Calculated properties

[LAK on r2SCAN geometries] amorphous InGaZnO4, O atom (bonded to 1 In, 1 Ga and 1 Zn; 2.70 Å from the defect) at an O vacancy holding two H (charge 0; as two H on metals; the missing O was bonded to 3 In and 1 Zn; nearest metals In at 1.8 Å, Zn at 2.0 Å, In at 2.2 Å, In at 2.6 Å and Ga at 3.5 Å) (remark: such values missed their lab check; a learned potential made the glass; includes a lasting rearrangement of the glass): C_Q(¹⁷O) = 4.60 MHz
[PBEsol on rescaled r2SCAN geometries] osmium (P6_3/mmc), suspended 1.23 nm diameter [2-1-10]-oriented nanowire, 23-atom repeat unit, axial transport at 300 K (remark: not checked against measurements; functionals differ widely on its moments; its moments gain little, and may vanish with more k-points): ballistic conductance for a Fermi level shift of -0.2 eV = 21.9 G₀, ballistic conductance for a Fermi level shift of -0.1 eV = 21.2 G₀, ballistic conductance for a Fermi level shift of +0.1 eV = 20.7 G₀, ballistic conductance for a Fermi level shift of +0.2 eV = 20.0 G₀
[rev-vdW-DF2] C2H2 adsorbed on the N/Ti termination of TiN(100) (remark: this method missed its lab check on binding energies): adsorption Gibbs free energy ΔG_ads(T, p) at T = 200 °C and p = 10 Pa, harmonic approximation = 0.54 eV, adsorption Gibbs free energy ΔG_ads(T, p) at T = 300 °C and p = 10 Pa, harmonic approximation = 0.79 eV, adsorption Gibbs free energy ΔG_ads(T, p) at T = 400 °C and p = 10 Pa, harmonic approximation = 1.04 eV
[transition-state theory on ωB97M-V//r2SCAN+rVV10] β-Si3N4(0001) with 6.0 OH and 6.0 NH per nm², reaction O-H* + MoCp2H2 → O-MoH2(C5H5)* + CpH (MoCp2H2 = bis(cyclopentadienyl)dihydridomolybdenum), 1.50 nm² cell, gas at 10 Pa (remark: r2SCAN+rVV10 missed its lab check on sticking probabilities; the slab has a lower form): log k (base 10, k in s⁻¹) for the surface reaction from the adsorbed state at 250 °C = -6.7
[scalar-relativistic PBE0] isolated neutral Cu–Ru diatomic system, collision: head-on, energy: CM frame, electronic state: lowest found (remark: not checked against measurements): distance of closest approach at 1 eV = 1.823 Å, distance of closest approach at 3 eV = 1.714 Å, distance of closest approach at 10 eV = 1.523 Å, distance of closest approach at 30 eV = 1.293 Å, distance of closest approach at 100 eV = 1.041 Å, distance of closest approach at 300 eV = 0.817 Å
[DD-PBE0] interstitial H in amorphous In-Ga-Zn oxide (In:Ga:Zn = 2:3:1) (remark: a learned potential made the glass; not checked against measurements; only 13 of 32 sites gave a value; in r2SCAN it would probably ionise first at some sites; a larger cell would probably lower r2SCAN's barrier at some sites): inter-site standard deviation of the lowest single-step barrier, metal-bound H to hydroxyl, charge -1 = 0.38 eV
[HSE06-D3(BJ)//r2SCAN+rVV10] hydroxylated (0001) surface of α-Al2O3 with a bridging OH density of 15.3 nm⁻², reaction O-H* + Zr(NEtMe)4 → O-Zr(NEtMe)3* + HNEtMe (first ligand exchange), 1.37 nm² surface cell (remark: not checked against measurements): adsorption energy of the reactant before it reacts (negative values mean binding) = -1.50 eV, energy of the separated products relative to the separated reactants, at the best site found = -2.43 eV, energy of the adsorbed products relative to the separated reactants, before desorption = -1.05 eV
[r2SCAN] a-In-Ga-O (cation ratio In:Ga = 3:1), Ga atom (bonded to 5 O; to 4 O without the defect; 3.73 Å from the defect) at an O vacancy (charge 0; the missing O was bonded to 3 In and 1 Ga; nearest metals Ga at 1.5 Å, In at 1.8 Å, In at 2.4 Å, In at 3.3 Å and Ga at 3.3 Å) (remark: such values missed their lab check; a learned potential made the glass): gallium-71 quadrupolar coupling C_Q = -21.4 MHz, asymmetry ηQ of the quadrupole coupling tensor = 0.63